Calculated properties

compound  space group  case  theory  remark  result
In4SeS3  Pm-3m, No. 221  -  PBEsol  -  bulk modulus B 64 GPa
CdAl7  P2/m, No. 10  -  optB88-vdW  -  density of states within about 0.4 eV of the Fermi energy 0.412 states/eV per atom
SiGe3C2O2S2  P1, No. 1  -  MACE-MPA-0 (machine-learned potential)  -  formation energy from the elements -0.38 eV/atom
TiMoSi2  Pmm2, No. 25  Zn atom occupying a Si lattice site (Zn_Si) (next to 2 Mo, 6 Si and 4 Ti), 1/16 substitution  LDA  -  density of states within about 0.4 eV of the Fermi energy 0.496 states/eV per atom
WMoGeSi3 (010)  Amm2, No. 38  4.6 Å slab  PBEsol  doubtful  density of states within about 0.2 eV of the Fermi energy 0.734 states/eV per atom
CuPt-ordered InGaSb2  R3m  neutral Ga vacancy, 28-atom cell, from the pure elements  WC  doubtful: it includes the strain energy of another functional's geometry  ΔEf 1.94 eV
YMnSi (100)  P4/nmm, No. 129  7.8 Å slab  PBEsol  -  net magnetization 0.60 Bohr magnetons per atom
NbWTe4  P-6m2, No. 187  neutral native Nb interstitial (Nb_i), cell size N_atoms = 24  LDA  -  density of states within about 0.4 eV of the Fermi energy 0.477 states/eV per atom